## (CH3)2NNH2 adsorbed on Ru(0001) with an O precoverage of 9.8 nm⁻², A = 1.02 nm²
rev-vdW-DF2 results
remark: this method missed its lab check on clean surfaces
adsorption energy (negative if bound): -2.01 eV
change in adsorption energy from the clean surface (positive if weaker): -0.20 eV

## Tl-doped InAs (F-43m, 2.8×10²⁰ cm⁻³, 1.56% of In sites substituted), periodic impurity array (q = 0), undoped r2SCAN+rVV10 latt. params., w/o SOC
LAK on r2SCAN geometries results
remark: the same calculation in HSE06 missed its lab check
computed change in the band gap on doping (between the host-like band edges): -0.034 eV

## rearranged amorphous InGaZnO4 with OH, then modified by replacing OH with Br (1.7 per nm²), recoil ejection of Br from the surface, PKA: Br with 1 Br–Ga bond to the surface, depth from topmost atom: 0.85 Å, E_PKA = 5.108 eV, direction: outward normal, cell: 1.16 nm², temperature: 0 K, one trajectory
r2SCAN molecular dynamics results
remark: a learned potential made the glass
rise of the Br (at 14.8 fs): 0.51 Å
rise of the Br (at 31.3 fs): 1.02 Å
rise of the Br (at 49.3 fs): 1.50 Å
rise of the Br (at 71.8 fs): 2.01 Å
rise of the Br (at 98.8 fs): 2.51 Å
rise of the Br (at 131.8 fs): 3.02 Å

## zinc-blende GaAs (space group F-43m), B on Ga's site next to Ga on As's site, charge +1, spin 1/2, about Cs symmetry, nucleus: Ga with 1 B at 2.09 Å and 2 Ga at 2.57 Å, part of the defect and with the most spin
DD-PBE0 on HSE06 geometries results
remark: probably depends on the cell's size
net spin on the atom (in its Voronoi cell): 0.205 electrons

## H2 on Mo(321) at an initial Cp coverage of 2.4 nm⁻², A = 1.67 nm²
rev-vdW-DF2 results
remark: this method missed its lab check on clean surfaces; the layer has a lower arrangement that the search missed
adsorption energy (negative if bound): -0.39 eV

## initially bare Si(111), with adatoms and rest atoms (2×2), after adsorbing 5.2 Br per nm², removal of one surface atom as SiBr4(g), 1.53 nm² cell
HSE06//r2SCAN+rVV10 results
remark: not checked against measurements; a rebuilt layer, which a real surface needn't reach; an upper bound
removal energy (at the easiest site found, with any ligands taken from the surface): 4.93 eV

## aluminum nitride (space group P63mc), Al primary knock-on atom (PKA), wurtzite phase, PKA bonded to 4 N, 192 atoms, T = 0 K, launched ~3° off [10-10] and 59° off the vector to a bonded neighbor, aimed to miss the N atom 3.6 Å ahead by 0.5 Å
r2SCAN molecular dynamics results
remark: not checked against measurements; a lower window of damage may have been missed; from the kinematics of one head-on collision with a free atom
minimum Xe ion energy to give the threshold recoil (for any lasting damage): 164 eV
minimum electron energy to give the threshold recoil (for any lasting damage): 685 keV

## thermal ALD of ScSi on Sc/Si-terminated ScSi(010) (axes c < a < b) from ScI3, then SiH3Cl, doses: 10 Pa for 2 s then 100 Pa for 10 s, with 5 s purges
a mean-field microkinetic model on r2SCAN+rVV10//rev-vdW-DF2 (worse than guessing on published processes) results
remark: this model missed its lab check; the model has no silicide that is richer in Si; some by-products' volatility is assumed; no growth of ScSi; that may be false, as this functional puts deposition too far uphill
net Sc growth per cycle (100 °C): 0.00 atoms/nm²
net Sc growth per cycle (200 °C): 0.00 atoms/nm²
net Sc growth per cycle (300 °C): 0.00 atoms/nm²
net Sc growth per cycle (400 °C): 0.00 atoms/nm²